First-principles data

Task: estimate the PBEsol result for GdIrSi3 (space group I4mm, #107) (remark: without LO-TO splitting).
Answer: highest Γ-point phonon frequency 419 cm-1

Task: estimate the r2SCAN result for SrPd2Al3 (space group P6/mmm, #191) (in the unit cell of SrCu2Al3) (remark: without LO-TO splitting).
Answer: highest Γ-point phonon frequency 409 cm-1